We ran LAK on r²SCAN geometries on an O atom (bonded to 2 In, 1 Ga and 1 Zn at 1.86 to 2.33 Å) in amorphous InGaZnO4 (defect-free, quenched sample 2) (remark: such values missed their lab check; a learned potential made the glass) and found that its quadrupole coupling C_Q of ¹⁷O is 1.58 MHz.